Calculations on YMgPt [Pnma, #62] with r2SCAN yield a mean Bader charge on yttrium atoms of 1.68 e, a mean Bader charge on magnesium atoms of 1.46 e and a mean Bader charge on platinum atoms of -3.14 e.
With r2SCAN, we obtain for LiCdPS4 [I-4, #82] a mean Bader charge on lithium atoms of 0.89 e, a mean Bader charge on cadmium atoms of 0.98 e, a mean Bader charge on phosphorus atoms of 1.61 e and a mean Bader charge on sulfur atoms of -0.87 e.
Calculations on C17H14ClN3O4 [C2/c, #15] with r²SCAN+rVV10 yield an energy offset between the first and second valence bands of 0.02 eV.
With r2SCAN, we obtain for LaIr5P2 [Immm, #71] a number of electrons in occupied 3p states per P atom of 3.4 and an occupied P 3p band center relative to the Fermi level of -6.04 eV.